Simulation summary

Q: What does rVV10 give for Zr4Te3Se (I4mm)?
A: The bulk modulus is 48 GPa.

Q: What does PBEsol give for Fr2K3I2Br3 (C2/m)?
A: The bulk modulus is 11 GPa.

Q: What does PET-MAD-S 1.6 (machine-learned potential) give for Ca₂Cu₃ (P-3m1, trigonal)?
A: The bulk modulus is 39 GPa.

Task: estimate the PET-OMat-S (machine-learned potential) result for TiAg2 (P6/mmm).
Answer: bulk modulus 106 GPa

Task: estimate the PET-MAD-S 1.6 (machine-learned potential) result for Pb5Se4Te (R-3m).
Answer: bulk modulus 45 GPa

Task: estimate the PET-OMat-S (machine-learned potential) result for YLaAgCu (F-43m, cubic).
Answer: bulk modulus 59 GPa

Task: estimate the PBEsol result for Y₃RuNi₂ (P4/mmm, tetragonal).
Answer: bulk modulus 102 GPa

Task: estimate the PBEsol result for La₃Y₂LuSb₃P₃ (Cm, monoclinic).
Answer: bulk modulus 72 GPa

Q: What does SevenNet-l3i5 (machine-learned potential) give for BaSr7Au4 (P3m1)?
A: The bulk modulus is 22 GPa.

Q: What does PBEsol give for TiNi₄ (I4/m, tetragonal)?
A: The bulk modulus is 214 GPa.

Task: estimate the PBEsol result for Al₄Sb₃As (Pm-3m, cubic).
Answer: bulk modulus 72 GPa

Task: estimate the HSE06 result for Ba₂V₂Se₂OF₂ (I4/mmm, tetragonal) (remark: not the ground state).
Answer: bulk modulus 67 GPa

Q: What does PBEsol give for L10 PdCu?
A: The bulk modulus is 185 GPa.

Q: What does HSE12s give for Zr₂CuSn (P4/mmm, tetragonal)?
A: The bulk modulus is 109 GPa.

Task: estimate the PBEsol result for La₃LuN₂Se₂F₂ (Cm, monoclinic).
Answer: bulk modulus 63 GPa

Task: estimate the HSE06 result for Pt₂CdGa₂ (P-3m1, trigonal).
Answer: bulk modulus 135 GPa

Task: estimate the HSE06 result for ZrNbSi₂Sb₂ (P4mm, tetragonal).
Answer: bulk modulus 133 GPa

Q: What does HSE06 give for Y2RuMg (P4/mmm)?
A: The bulk modulus is 57 GPa.

Q: What does PET-OMAD-S (machine-learned potential) give for MgGePN (I2₁2₁2₁, orthorhombic)?
A: The bulk modulus is 89 GPa.

Task: estimate the PBEsol result for KInSTe (Cc, monoclinic).
Answer: bulk modulus 19 GPa

Task: estimate the MACE-MPA-0 (machine-learned potential) result for Ti4IrAu (P4/mmm).
Answer: bulk modulus 169 GPa

Task: estimate the vdW-DF-cx result for Na3H2F (P-3m1).
Answer: bulk modulus 29 GPa

Task: estimate the PET-OMAD-S (machine-learned potential) result for Hf₄GeC₂P (P-6m2, hexagonal).
Answer: bulk modulus 163 GPa

Task: estimate the HSE06 result for Mg2LaAs2 (P-3m1).
Answer: bulk modulus 66 GPa